Crystal, Symmetry, Case, Functional, Result
NbCuGe, Pnma, (210) surface, the study of adsorption in HSE06+D4 (starting from r2SCAN's structures), adsorption energy of H by HSE06+D4 -0.655 eV; adsorption energy of CO by HSE06+D4 -1.67 eV; adsorption energy of H less that of CO by HSE06+D4 1.01 eV
defect spinel Zn2Ti3O8, -, N-on-O substitution (N_O), "r2SCAN, against HSE06's band edges", peak of the defect's emission 1.23 eV; defect's classical barrier to capture 0.32 eV
LiPN2, I-42d, (100) surface, r2SCAN meta-GGA, surface energy 2.34 J/m2
Sr6VO8, "Fm-3m, no. 225", -, r2SCAN meta-GGA, shear modulus 60 GPa; Young's modulus 149 GPa
Fe6GaB2, "Immm, no. 71", Co at an interstitial site (Co_i), r2SCAN meta-GGA, volume that one added Co atom takes up 17.1 Å³; change of the cell's net moment with one Co atom added 1.74 μB
A15 Nb3Ge, -, single iron impurity atom, r2SCAN meta-GGA, heat of solution of Fe -0.18 eV; heat of solution of Fe at saturation -0.12 eV; change of volume by one atom of Fe -1.9 Å³
InIr2O6, P21/m, -, SCAN, volume 11.4 Å³/atom
(0001)-oriented TaRu3 surface, "P63/mmc, no. 194", -, r2SCAN meta-GGA, surface energy 2.34 J/m2